Calculated properties

Formula	Case	Theory	Bader charge of the Y atom [e]	Outward displacement of the Y atom [Å]	Length of the Y atom's shortest bond to the surface [Å]	Number of the Y atom's remaining bonds to the surface
F-terminated bixbyite Y$_2$O$_3$(111) (3.1 F nm⁻²)	top Y atom (originally bonded to 3 O and 3 F) carrying 1 Cl (the surface has 1 F fewer), surface area of 1.94 nm² per cell	r2SCAN+rVV10	2.22	-0.01	2.16	5
YF$_3$(010)	top Y atom (originally bonded to 8 F) carrying 1 I (the surface has 1 F fewer), surface area of 1.66 nm² per cell	r2SCAN+rVV10	2.38	-0.01	2.22	7